Calculated properties

r2SCAN+rVV10 predicts that MoCl5 adsorbed on a full inhibitor layer of benzaldehyde (bound by benzaldehyde → benzaldehyde*; 2.2 per nm²) on bare TiN(100) (1.78 nm² cell) (remark: not checked against measurements) has a molecular ΔE_ads (negative for binding) of -4.51 eV.

r2SCAN+rVV10 predicts that the reaction [C6H6N]* + Ru(tmm)(CO)3 → [C6H6N]Ru(tmm)(CO)2* + CO (Ru(tmm)(CO)3 = tricarbonyl(trimethylenemethane)ruthenium) at a full inhibitor layer of aniline (bound by aniline → C6H6N* + H*; 1.7 per nm²) on clean a-HfO2 surface (1.19 nm² cell) (remark: not checked against measurements; an unconfirmed saddle; one patch of a glass that a learned potential made) has a transition-state energy referenced to the reactants at infinite separation of 1.50 eV and an energy barrier with respect to the adsorbed state of 2.27 eV.

transition-state theory on rev-vdW-DF2//r2SCAN+rVV10 predicts that MoO2Cl2 adsorbed on a full inhibitor layer of (dimethylamino)dimethyl(3,3,3-trifluoropropyl)silane (bound by SiMe2(C2H4CF3)(NMe2) + H* → SiC5H10F3* + C2H7N; 2.1 per nm²), less one molecule per cell, on amorphous SiO2 film surface with an areal OH density of 4.1/nm² (1.45 nm² cell) (remark: not checked against measurements; one patch of a glass that a learned potential made; the slab has a lower form; with estimated vibrations) has a 250 °C rate constant for desorption as the intact molecule, as log10(k/s⁻¹) of 12.8.

transition-state theory on optB88-vdW//r2SCAN+rVV10 gives the reaction Ru(EtCp)2 → C14H17Ru* + H* (by C-H scission; Ru(EtCp)2 = bis(ethylcyclopentadienyl)ruthenium) on Ru (10-10), bare (0.92 nm² cell, gas at 10 Pa) (remark: r2SCAN+rVV10 missed its lab check on sticking probabilities; assumes that the H is carried off; crowded by its periodic images; its electronic state is in doubt; r2SCAN+rVV10's magnetism here may be an artefact; the adsorbed molecule has a nearly broken bond) a log10 of the net rate per site in s⁻¹ at 150 °C, ignoring competing reactions of 4.2, a log10 of the net rate per site in s⁻¹ at 250 °C, ignoring competing reactions of 4.1, a log10 of the net rate per site in s⁻¹ at 350 °C, ignoring competing reactions of 4.1 and a log10 of the net rate per site in s⁻¹ at 450 °C, ignoring competing reactions of 4.1.